Calculated properties

We ran GGA-PBE on the (110) surface plane of galena (PbS) (Fm-3m, cubic) (8.3 Å slab) and found that its IP is 4.53 eV. Experimentally, PbS (Fm-3m) has an ionisation energy of 5 eV (photoemission threshold).
When the neutral oxygen vacancy (5-fold site) in Al2 La1 O6 Y1 (R32, rhombohedral) (40-atom simulation cell, with respect to the elemental phases) is calculated with GGA-PBE, the defect formation energy is 6.25 eV.
We ran GGA-PBE on Cd1 Mg1 S2(11-20) surface (R-3m, rhombohedral) (15.2 Å slab) and found that its IP is 5.17 eV.
We ran GGA-PBEsol on Mn1 Se1 (R-3m, rhombohedral) and found that its unit-cell edge length a is 3.758 Å and its lattice parameter c is 9.150 Å.
When Ge1 Ni1 Pd1(001) surface (P4/nmm, tetragonal) (6.3 Å slab) is calculated with MACE-MPA-0 (machine-learned potential), the surface energy σ is 1.19 J/m².
When the (010) surface of Nb2AsP (Pc) (4.8 Å film) is calculated with PBE0, the theoretical band gap is 0.00 eV.
We ran PBE+D3(BJ) on an isolated sheet of H2 Mg4 O5 (P-3m1, trigonal) (1-layer-thick film) (remark: doubtful) and found that its electron affinity (EA) is 1.01 eV.
When the (101) surface of CoNiSi4 (P4/mmm) (12.4 Å film) is calculated with GGA-PBEsol, the electron work function is 4.96 eV.
We ran GGA-PBEsol on neutral antisite tantalum on the niobium sublattice in C2 Nb1 Ta1 (P4/mmm, tetragonal) (32-atom simulation cell, with respect to the elemental phases) and found that its defect formation energy is -0.12 eV.
When the neutral aluminum vacancy in Al1 As6 Ga5 (P3m1, trigonal) (48-atom simulation cell, with respect to the elemental phases) is calculated with PET-OMat-S+D3(BJ) (machine-learned potential), the defect formation energy is 3.29 eV.
We ran r2SCAN meta-GGA on carbon-site nitrogen (next to 6 Ta) in Al2 C2 Ta3 Ti1 (P3m1, trigonal) (substituted fraction x = 1/8) and found that its electronic DOS in a window of about ±0.4 eV centered on the Fermi energy is 0.333 states/eV per atom.
We ran rev-vdW-DF2 on molybdenum-site vanadium in Hf1 Mo1 Se3 Te1 (P3m1, trigonal) (substituted fraction x = 1/4) and found that its unit-cell edge length a is 3.486 Å, its lattice parameter c is 13.30 Å, its average distance from the impurity site to the 6 nearest atoms is 2.534 Å and its lattice volume change on a per-atom basis is -0.569 %.
We ran GGA-PBE on C1 Ge1 Si2(11-20) surface (R3m, rhombohedral) (6.9 Å slab) and found that its electronic DOS in a window of about ±0.2 eV centered on the Fermi energy is 0.290 states/eV per atom.
When Ge1 O4 Si1(001) surface (P2_1, monoclinic) (7.1 Å slab) is calculated with HSE06@PBE, the theoretical E_g^dir is 4.593 eV.
We ran PET-OMat-S (machine-learned potential) on Ag2 Gd1 Li1 (P4/mmm, tetragonal) (remark: doubtful: the cell and its end members may not have kept one structure) and found that its mixing enthalpy with respect to Pm-3m GdAg and Pm-3m LiAg is 97.49 meV atom⁻¹.
When a neutral Pt vacancy in IrPtO4 (P-3m1) (24-atom cell, from the pure elements) is calculated with SevenNet-0 (machine-learned potential) (remark: doubtful: it includes the strain energy of another functional's geometry), the defect formation energy is 2.89 eV.